Q: What does DFT (PBEsol) give for a large monolayer island on the Al-ended (100) surface of RuAl (space group Pm3̄m, cubic) (no reconstruction, equilibrium shape at 0 K from the energies of steps running along [010] and [011]) (remark: the same calculation in r2SCAN+rVV10 missed its lab check)?
A: The island aspect ratio (maximum width/minimum width) is 1.10, the island perimeter fraction of [010]-oriented steps is 45 % and the island perimeter fraction of [011]-oriented steps is 55 %.

Task: estimate the r²SCAN+rVV10 on rescaled PBEsol geometries result for a large monolayer island on the (10-10) surface of Ru (space group P63/mmc) (unreconstructed, Wulff shape at 0 K from the step along [-12-10] and the step along [0001]) (remark: this method missed its lab check; run without spin, though a magnetic state lies lower).
Answer: island aspect ratio (maximum width/minimum width) 2.65, island perimeter fraction of [1̄21̄0]-oriented steps 71 % and island perimeter fraction of [0001]-oriented steps 29 %